First-principles data

La2Ir3PtAs4 [No. 115] | DFT-r2SCAN | intraband plasma frequency 3.10 eV | root-mean-square Fermi velocity 4.04 ×10⁵ m/s | λ × ρ_0 22.3 ×10⁻¹⁶ Ω m² | minimum unscreened plasma frequency 2.77 eV | Drude plasma energy (maximum over directions) 3.25 eV | resistivity scaling figure of merit ρλ for the best axis 19.8 ×10⁻¹⁶ Ω m²
MgRh2PtB [No. 123] | DFT-r2SCAN | intraband plasma frequency 3.94 eV | root-mean-square Fermi velocity 3.39 ×10⁵ m/s | λ × ρ_0 11.8 ×10⁻¹⁶ Ω m² | minimum unscreened plasma frequency 3.55 eV | Drude plasma energy (maximum over directions) 4.12 eV | resistivity scaling figure of merit ρλ for the best axis 10.8 ×10⁻¹⁶ Ω m²
AuSc4SeS2 [No. 10] | DFT-r2SCAN | intraband plasma frequency 3.25 eV | root-mean-square Fermi velocity 3.68 ×10⁵ m/s | λ × ρ_0 18.2 ×10⁻¹⁶ Ω m² | minimum unscreened plasma frequency 2.75 eV | Drude plasma energy (maximum over directions) 3.60 eV | resistivity scaling figure of merit ρλ for the best axis 15.1 ×10⁻¹⁶ Ω m²
Sr3LaPt2 [No. 12] | DFT-r2SCAN | intraband plasma frequency 2.09 eV | root-mean-square Fermi velocity 3.26 ×10⁵ m/s | λ × ρ_0 39.1 ×10⁻¹⁶ Ω m² | minimum unscreened plasma frequency 1.98 eV | Drude plasma energy (maximum over directions) 2.24 eV | resistivity scaling figure of merit ρλ for the best axis 34.2 ×10⁻¹⁶ Ω m²
Fe3Ni12Ge [No. 123] | DFT-r2SCAN | intraband plasma frequency 4.43 eV | root-mean-square Fermi velocity 3.72 ×10⁵ m/s | λ × ρ_0 13.0 ×10⁻¹⁶ Ω m² | minimum unscreened plasma frequency 4.05 eV | Drude plasma energy (maximum over directions) 4.60 eV | resistivity scaling figure of merit ρλ for the best axis 11.9 ×10⁻¹⁶ Ω m²
ZrPdAu2 [Pmmn] | DFT-r2SCAN | intraband plasma frequency 4.10 eV | root-mean-square Fermi velocity 5.12 ×10⁵ m/s | λ × ρ_0 16.7 ×10⁻¹⁶ Ω m² | minimum unscreened plasma frequency 3.23 eV | Drude plasma energy (maximum over directions) 5.17 eV | resistivity scaling figure of merit ρλ for the best axis 11.0 ×10⁻¹⁶ Ω m²
Hf4NbZn3 [No. 123] | DFT-r2SCAN | intraband plasma frequency 3.86 eV | root-mean-square Fermi velocity 3.57 ×10⁵ m/s | λ × ρ_0 12.9 ×10⁻¹⁶ Ω m² | minimum unscreened plasma frequency 2.08 eV | Drude plasma energy (maximum over directions) 4.50 eV | resistivity scaling figure of merit ρλ for the best axis 9.79 ×10⁻¹⁶ Ω m²
Sc4NCl5 [No. 12] | DFT-r2SCAN | intraband plasma frequency 1.62 eV | root-mean-square Fermi velocity 3.74 ×10⁵ m/s | λ × ρ_0 76.6 ×10⁻¹⁶ Ω m² | minimum unscreened plasma frequency 0.25 eV | Drude plasma energy (maximum over directions) 2.75 eV | resistivity scaling figure of merit ρλ for the best axis 26.8 ×10⁻¹⁶ Ω m²